Calculated properties

At the r2SCAN meta-GGA level, intermetallic PtCuAu<sub>6</sub> in Fm-3m shows a mean atomic volume of 16.6 Å^3/atom.